Computed values

| compound | space group | system | method | remark | result |
|---|---|---|---|---|---|
| hexagonal MoWSe2S2 | #187 | superlattice period 4 + 4 | PBE+D3(BJ) | - | enthalpy of formation -0.80 eV/atom |
| tetragonal Zr2SrBaO6 | #123 | superlattice period 1 + 1 | DFT (PBE) | - | enthalpy of formation -3.27 eV/atom |
| tin(IV) selenide (SnSe2) | - | sheet, 180°-twisted bilayer, Se-on-Se stacking | PBE+D3(BJ) | - | adhesion energy between the two layers 0.196 J m-2 |
| orthorhombic VHfSiGe | #25 | - | rVV10 | doubtful: it includes the strain energy of another functional's geometry | enthalpy of formation -0.17 eV/atom |
| SbGaSe2Te | - | sheet, 180°-twisted bilayer, Se-on-Se stacking | PBEsol+D3 | - | density of states within about 0.2 eV of the Fermi energy 0.149 states/eV per atom |
| vanadium(IV) telluride (VTe2) | - | sheet | rev-vdW-DF2 | - | a-axis length 3.574 Å; mean nearest-neighbour (NN) spacing 2.707 Å; thickness d from the bottommost to the topmost atom 3.505 Å |
| ZnCdHg4S2Te4 | P3m1 | 1 + 1 superlattice | PET-MAD-S 1.6 (machine-learned potential) | - | stiffness matrix element C44 13.07 GPa |
| cubic Nb6InMg | #200 | superlattice period 1 + 1 | DFT (PBE) | doubtful: it includes the strain energy of another functional's geometry | enthalpy of formation 0.15 eV/atom |